First-principles data

ε-Bi2O3 was studied in r2SCAN, where its percent change in lattice parameter a per 1% change in volume equals 0.78, its relative change in lattice constant b (%) for a volume expansion of 1% equals 0.06 and its percent change in lattice parameter c per 1% change in volume equals 0.16.
Zn2GeSiP4 [I-4] was studied in r2SCAN, where its percent change in lattice parameter a per 1% change in volume equals 0.34 and its percent change in lattice parameter c per 1% change in volume equals 0.32.
Fe7Mn [#139] was studied in r2SCAN, where its percent change in lattice parameter a per 1% change in volume equals 0.36 and its percent change in lattice parameter c per 1% change in volume equals 0.29.
Within r2SCAN+rVV10, BiCa3P [#62] is found to have a percent change in lattice parameter a per 1% change in volume of 0.30, a relative change in lattice constant b (%) for a volume expansion of 1% of 0.32 and a percent change in lattice parameter c per 1% change in volume of 0.38.
ScTlS2 [#194] was studied in r2SCAN, where its percent change in lattice parameter a per 1% change in volume equals 0.35 and its percent change in lattice parameter c per 1% change in volume equals 0.30.
Sr3SeS2 [#164] was studied in r2SCAN+rVV10, where its percent change in lattice parameter a per 1% change in volume equals 0.34 and its percent change in lattice parameter c per 1% change in volume equals 0.33.
Within r2SCAN, ScZn2 [P63/mmc] is found to have a percent change in lattice parameter a per 1% change in volume of 0.33 and a percent change in lattice parameter c per 1% change in volume of 0.35.
Within r2SCAN, chalcopyrite ZnSiP2 is found to have a percent change in lattice parameter a per 1% change in volume of 0.34 and a percent change in lattice parameter c per 1% change in volume of 0.31.
YOF [#14] was studied in r2SCAN, where its percent change in lattice parameter a per 1% change in volume equals 0.39, its relative change in lattice constant b (%) for a volume expansion of 1% equals 0.33 and its percent change in lattice parameter c per 1% change in volume equals 0.31.
Within r2SCAN, ordered AgAlSe1.5S0.5 [#5] is found to have a percent change in lattice parameter a per 1% change in volume of 0.32, a relative change in lattice constant b (%) for a volume expansion of 1% of 0.16 and a percent change in lattice parameter c per 1% change in volume of 0.39.
Within r2SCAN, AuCrSe4 [P2/m] is found to have a percent change in lattice parameter a per 1% change in volume of 0.39, a relative change in lattice constant b (%) for a volume expansion of 1% of 0.15 and a percent change in lattice parameter c per 1% change in volume of 0.46.
Within r2SCAN, 3R β-CuSCN [R3m] is found to have a percent change in lattice parameter a per 1% change in volume of 0.48 and a percent change in lattice parameter c per 1% change in volume of 0.05.